Simulation summary

In5GaAlN7 (space group No. 160), neutral antisite Al on the In sublattice (Al_In) (site 3 of 5), 42-atom cell, from the pure elements / r2SCAN / formation energy -3.00 eV